{"compound": "OH-terminated amorphous SiO2 (4.1 OH nm⁻²)", "system": "bis(dimethylamino)dimethylsilane adsorbed, slab cell with a surface area of 1.45 nm²", "method": "r2SCAN+rVV10", "remark": "one patch of a glass that a learned potential made; the slab has a lower form", "shortest distance from the molecule's N to the surface's H [Å]": 1.60, "net Bader charge of the adsorbed molecule [e]": 0.17}